DFT results

Compound  Space group  Case  Functional  Remark  Result
gaseous CuC5F6HN2 in the saturated vapor over solid Cu3(C5HF6N2)3 (C5HF6N2 has SMILES FC(F)(F)c1cc(C(F)(F)F)[n-]n1)  -  P-1 phase, molecular solid, 2 formula units in each primitive cell  PBE0-D4//rev-vdW-DF2  the same calculation in rev-vdW-DF2 missed its lab check on differences between like compounds; melting and decomposition are ignored; this method overstates metal-organics' vapor pressures, on average over tenfold; a very soft mode may overstate the entropy and pressure  gas-phase mole fraction at the 1 Torr saturation temperature 3.2e-21
amorphous In-Ga-Zn oxide (In:Ga:Zn = 10:1:1)  -  In atom (bonded to 5 O; 3.87 Å from the defect) at an O vacancy (charge +2; the missing O was bonded to 2 In and 1 Zn; nearest metals In at 2.4 Å, Zn at 2.5 Å, In at 2.6 Å, In at 3.3 Å and In at 3.6 Å)  LAK on r2SCAN geometries  such values missed their lab check, which had only other elements; a learned potential made the glass; the structure isn't a minimum in HSE06; includes a lasting rearrangement of the glass  C_Q(¹¹⁵In) 272 MHz
a-InGaZnO (In:Ga:Zn = 1:3:6)  -  Zn atom (bonded to 4 O; 3.25 Å from the defect) at an O vacancy holding one H (charge +1; as H on metal; the missing O was bonded to 3 In and 1 Zn; nearest metals In at 2.2 Å, In at 2.5 Å, Zn at 2.5 Å, In at 2.5 Å and In at 3.0 Å)  HSE06 on r2SCAN geometries  such values missed their lab check; a learned potential made the glass  nuclear quadrupole coupling constant C_Q of ⁶⁷Zn 21.0 MHz
amorphous indium gallium oxide with an atomic In:Ga ratio of 1:2  -  O atom (neighbours Ga at 1.85 Å (which has 4 O), Ga at 1.92 Å (4 O), Ga at 1.94 Å (5 O)), quenched structure 6, no defects  r2SCAN ΔSCF  not checked against measurements; a learned potential made the glass  ΔEB(O 1s) with respect to the pristine-film O average 0.28 eV
Ge4Se3S  P-1  Zn on Ge's site, an ordered alloy, on the 2i site with 1 S + 2 Se neighbours at a mean 2.53 Å  DD-RSH-CAM  a charge may not be stable  (2-/0) transition level above the valence band 1.24 eV; (2-/0) transition level below the conduction band 0.17 eV
Ti substituted at Sc sites of the Al3Sc(111)/wurtzite AlN(000-1) coincidence interface, N-terminated on the AlN side  -  optimal segregation site, A = 1.16 nm² per solute, coincidence lattice of 4:13 surface meshes, azimuthal rotation 13.9°, AlN strained by 3.2% and 3.2%  DFT (r2SCAN)  an idealized interface, with no sites tried inside the AlN  shortest Ti-Al distance from the solute 2.78 Å; shortest Ti-Sc distance from the solute 3.71 Å; Bader charge on the Ti solute atom 0.97 e; Hirshfeld magnetic moment on the Ti solute atom 0.00 Bohr magnetons; volume of the Voronoi polyhedron around the Ti solute 17.7 Å^3
amorphous indium gallium oxide with an atomic In:Ga ratio of 2:1  -  O atom (bonded to 3 In and 1 Ga; 2.99 Å from the defect) at an O vacancy (charge 0; the missing O was bonded to 4 In; nearest metals In at 1.7 Å, In at 1.9 Å, In at 2.3 Å, In at 2.4 Å and Ga at 3.5 Å)  HSE06 on r2SCAN geometries  such values missed their lab check; a learned potential made the glass; it may ionize in a larger cell  ¹⁷O QCC (C_Q) 3.78 MHz
H interstitial near the Si(001) interface with HfO2  -  0.8 Å into the amorphous HfO2 from interface 2, the lower (001) face of Si against HfO2, bonded to 1 O at charge +1, bonded to 2 Hf at charge -1  hybrid DFT (HSE06)  one site in one model; its depth differs with its charge  net magnetic moment (spin only) in charge state -1 0.00 Bohr magnetons; length of the shortest bond formed by the H atom, with Hf, charge state -1 1.924 Å; IAO charge of the H atom, charge state -1 -0.24 e